First-principles data

Within r2SCAN on HSE06 geometries, the hafnium-vacancy pair (Hf_Al–V_N) in w-AlN (charge 0, spin 1, about Cs symmetry, nucleus: Hf with 4 N at 2.07 to 2.90 Å, part of the defect and with the most spin) is found to have a ∫(ρ↑ − ρ↓) dV over the atom's Voronoi cell of 0.675 electrons.

Within r2SCAN on HSE06 geometries, the lanthanum-zirconium pair (La_Hf–Zr_Hf) in monoclinic HfO2 (space group P21/c) (charge 0, spin 1/2, about C1 symmetry, nucleus: La with 7 O at 2.24 to 2.44 Å, part of the defect, 2.36 Å from the atom with the most spin) is found to have a ∫(ρ↑ − ρ↓) dV over the atom's Voronoi cell of 0.025 electrons.

Ga on Hf's site next to a vacancy of O in HfZrO4 (space group Pc) (polar orthorhombic phase, Hf and Zr in alternate (001) planes, charge -2, spin 1/2, on the O site with 2 Hf and 1 Zr at a mean 2.11 Å, about C1 symmetry, nucleus: Zr with 7 O at 2.04 to 2.25 Å, 3.52 Å from the atom with the most spin) was studied in DD-PBE0 on HSE06 geometries, where its ∫(ρ↑ − ρ↓) dV over the atom's Voronoi cell equals 0.012 electrons.

The boron-vacancy pair (B_C–V_C) in 3C-SiC (space group F-43m) (3C polytype, charge 0, spin 1/2, about Cs symmetry, nucleus: Si with 3 C at 1.86 to 1.91 Å, 3.19 Å from the atom with the most spin, mean of 2 alike) was studied in r2SCAN on HSE06 geometries, where its ∫(ρ↑ − ρ↓) dV over the atom's Voronoi cell equals 0.148 electrons.

The silicon-vacancy pair (Si_Zr–V_O) in m-ZrO2 (charge -1, spin 1/2, on the O site with 3 Zr at a mean 2.09 Å, about C1 symmetry, nucleus: Si with 2 O at 1.69 to 1.72 Å and 1 Zr at 2.77 Å, part of the defect and with the most spin) was studied in DD-PBE0 on HSE06 geometries, where its ∫(ρ↑ − ρ↓) dV over the atom's Voronoi cell equals 0.481 electrons.

Within r2SCAN on HSE06 geometries, S on P's site next to S on P's site in zinc-blende GaP (space group F-43m) (charge +1, spin 1/2, about C2v symmetry, nucleus: P with 4 Ga at 2.32 to 2.36 Å, 6.0 Å from the atom with the most spin, mean of 2 alike) (remark: this charge is never the stable one) is found to have a ∫(ρ↑ − ρ↓) dV over the atom's Voronoi cell of 0.017 electrons.

Co on Ti's site in rutile TiO2 (space group P42/mnm) (charge 0, spin 1/2, about C1 symmetry, nucleus: Co with 6 O at 1.85 to 1.91 Å, part of the defect and with the most spin) was studied in PBEsol on HSE06 geometries (remark: a lower, rearranged state exists), where its ∫(ρ↑ − ρ↓) dV over the atom's Voronoi cell equals 0.682 electrons.

The silicon-vacancy pair (Si_In–V_In) in zinc-blende InP (space group F-43m) (charge -1, spin 1/2, about C1 symmetry, nucleus: P with 4 In at 2.56 to 2.57 Å, 4.09 Å from the atom with the most spin) was studied in PBEsol on HSE06 geometries, where its ∫(ρ↑ − ρ↓) dV over the atom's Voronoi cell equals 0.047 electrons.